At the hybrid DFT (HSE06) level, L12 Pt3In (space group Pm-3m) shows a ΔHf of -0.52 eV/atom.
At the PBEsol+D3(BJ) level, tetragonal MgGa2GeN4 (space group I-42m) shows a harmonic mean of the directional hole effective masses of 0.510 m₀.
At the DFT (r2SCAN) level, B4N2PAs (space group P3m1) shows a wavenumber of the lowest-lying optical phonon at the Brillouin zone centre (negative if imaginary) of 133.9 cm^-1.
According to DFT (r2SCAN), wurtzite BeO (space group P6_3mc) (shear strain of +3.6% between the [0001] and [1-100] directions) has a mean nearest-neighbor separation of 1.636 Å, a minimum first-shell distance around Be of 1.634 Å and a longest Be–X distance (X = first-shell neighbor) of 1.659 Å.
According to hybrid DFT (HSE06), triclinic Si4S7O (space group P1) has an a-axis length of 5.721 Å, a cell length b of 5.736 Å, a lattice constant c of 7.970 Å, a density ρ of 2.245 g/cm³, a mean nearest-neighbor separation of 1.994 Å and a minimum first-shell distance around O of 1.622 Å.
At the GFN1-xTB (tight binding) level, orthorhombic Ga4AlP4Sb (space group Imm2) shows a bulk elastic modulus of 68 GPa.
At the r2SCAN+D3(BJ) level, rhombohedral In4Se3S (space group R3m) (-1% strain applied along the [11-20] axis) shows a wavenumber of the lowest-lying optical phonon at the Brillouin zone centre (negative if imaginary) of 17.78 cm^-1.
According to r2SCAN-L, trigonal V-Os compound V2Os (space group P-3m1) has a V/N of 13.5 Å^3/atom.